- tetragonal strontium calcium zinc chloride (SrCaZn$_{2}$Cl$_{8}$) [I$\bar{4}$], +5.4% shear deformation between [001] and [110]: HSE06 calculated E$_{g}$ (direct) 5.936 eV
- tetragonal Ti$_{4}$Mo$_{4}$C$_{3}$N [I4mm]: HSE06 cell volume per atom 12.1 A^3/atom
- triclinic NaAgHgGeSSe$_{3}$ [P1], under biaxial strain of +1% in the (010) plane: r2SCAN cell volume per atom 26.7 A^3/atom
- cubic Y-Rh-Pd-Zn compound YRhPdZn [F$\bar{4}$3m]: PBEsol+DMFT largest long-lived d-shell local moment in the paramagnetic state 0.046 Bohr magnetons, maximum equal-time d-shell moment 1.094 Bohr magnetons, quasiparticle mass renormalization 1.040
- tetragonal lanthanum zinc aluminum silicide (La$_{6}$Zn$_{4}$AlSi) [I4/mmm]: OFR2 (remark: doubtful: it includes the strain energy of another functional's geometry) formation energy per atom -0.36 eV/atom
- tetragonal aluminum tin selenide (AlSnSe$_{2}$) [I4/mcm]: r2SCAN N(E) within ~0.4 eV of E$_{F}$ 0.288 states/eV per atom, frequency of the highest optical mode at Γ in the computed cell 412.2 cm⁻¹
- monoclinic In$_{4}$Al$_{2}$NP$_{5}$ [Pm]: GFN1-xTB (tight binding) lowest optical-branch frequency at the BZ center (negative for an imaginary mode) 39.86 cm⁻¹
- orthorhombic Ti-W-Pd compound Ti$_{2}$WPd [Immm]: HSE06 cell volume per atom 15.4 A^3/atom
- trigonal magnesium zinc telluride (Mg$_{5}$ZnTe$_{6}$) [P$\bar{3}$1m], uniaxial [0001] strain of +1%: HSE06 calculated energy gap 0.58 eV
- orthorhombic Hf-Ti-Ni compound HfTiNi$_{6}$ [Cmmm]: LDA cell volume per atom 11.6 A^3/atom
- cubic Ba (barium) [Im$\bar{3}$m], under biaxial strain of -1.5% in the (001) plane: r2SCAN N(E) within ~0.2 eV of E$_{F}$ 1.252 states/eV per atom, mean Fermi speed 3.932 10⁵ m/s, direction-averaged Drude plasma frequency 2.944 eV, intraband plasma frequency ω$_{p}$ (E ∥ ab) 2.919 eV, bare c-axis plasma frequency ω$_{p}$,c 2.993 eV, product of resistivity and electron mean free path, averaged over directions 24.89 10⁻¹⁶ Ω m²
- monoclinic SrZrSi$_{2}$O$_{7}$ [C2], under biaxial strain of -1% in the (001) plane: r2SCAN maximum first-shell bond length around zirconium 2.168 angstrom, out-of-plane strain normal to (001) 1.034 %